compound & symmetry & case & theory & remark & result \\
\hline
NbW3Se6Te2 & Pm & -1.6% uniaxial strain along [010] & PBE+D3(BJ) & - & first-shell Te bond distance (max.) 2.768 angstrom; mean transverse strain ε_trans 0.259 % \\
BiNbTe₄ & Imma & - & r²SCAN & - & first-shell Te bond distance (max.) 3.385 angstrom \\
InCuOTe & Pmm2 & at 0.5 GPa & GGA-PBEsol & - & first-shell Te bond distance (max.) 2.794 angstrom; ΔV/V0 -0.721 % \\
Pb₃Se₂Te & C2/m & +2% biaxial strain in the (001) plane & LDA & - & first-shell Te bond distance (max.) 3.188 angstrom; strain perpendicular to the (001) plane -1.858 % \\
rhombohedral germanium telluride & - & -1.6% biaxial strain in the (10-10) plane & GGA-PBEsol & doubtful & first-shell Te bond distance (max.) 3.118 angstrom; strain perpendicular to the (101̄0) plane 2.266 % \\
Sn4SSeTe2 & Pm & +1.6% biaxial strain in the (001) plane & r²SCAN & - & first-shell Te bond distance (max.) 3.485 angstrom; strain perpendicular to the (001) plane -1.787 % \\
In2TeS & Fmmm & -0.8% biaxial strain in the (001) plane & r²SCAN & - & first-shell Te bond distance (max.) 2.808 angstrom; strain perpendicular to the (001) plane 0.546 % \\
HgZn7SeTe7 & Pm & +2% uniaxial strain along [001] & r²SCAN & - & first-shell Te bond distance (max.) 2.797 angstrom; mean transverse strain ε_trans -0.456 % \\
Sn₄S₂SeTe & C2/m & -0.5% biaxial strain in the (100) plane & r²SCAN & - & first-shell Te bond distance (max.) 3.131 angstrom; strain perpendicular to the (100) plane 0.570 % \\
W4Se7Te & Pm & +0.8% biaxial strain in the (001) plane & r²SCAN+D3(BJ) & - & first-shell Te bond distance (max.) 2.710 angstrom; strain perpendicular to the (001) plane -0.342 % \\
SnPbSeTe & P2₁/m & +2.4% biaxial strain in the (100) plane & GGA-PBEsol & - & first-shell Te bond distance (max.) 3.364 angstrom; strain perpendicular to the (100) plane -1.470 % \\
Cd₃HgTe₄ & Cm & -1% biaxial strain in the (010) plane & GGA-PBEsol & - & first-shell Te bond distance (max.) 2.814 angstrom; strain perpendicular to the (010) plane 1.060 % \\
Cd₅Hg₂SeTe₆ & Imm2 & +3% biaxial strain in the (001) plane & r²SCAN & - & first-shell Te bond distance (max.) 2.872 angstrom; strain perpendicular to the (001) plane -4.269 % \\
Hg7SeSTe5 & Cm & +1.5% biaxial strain in the (001) plane & LDA & - & first-shell Te bond distance (max.) 2.823 angstrom; strain perpendicular to the (001) plane -1.389 % \\
Sn2CTe6 & C222 & - & GGA-PBE & - & first-shell Te bond distance (max.) 2.834 angstrom \\
HgZn₅Te₆ & Cm & -1% biaxial strain in the (100) plane & r²SCAN & - & first-shell Te bond distance (max.) 2.806 angstrom; strain perpendicular to the (100) plane 0.600 % \\